DFT results

InGaZnO$_{4}$ (space group R3m), ε$_{biax}$ = +3% in the (11$\bar{2}$0) plane by BLYP => V/N 13.1 Å³/atom
FeBiO$_{4}$ (space group I4$_{1}$/a), P = 3 GPa by r2SCAN meta-GGA => V/N 11.9 Å³/atom
Ge3Cl8 (space group F-43c), at 6 GPa by rVV10 => V/N 23.2 Å³/atom
Yb$_{2}$CN$_{2}$Cl$_{2}$ (space group C2/m) by r2SCAN meta-GGA => V/N 17.2 Å³/atom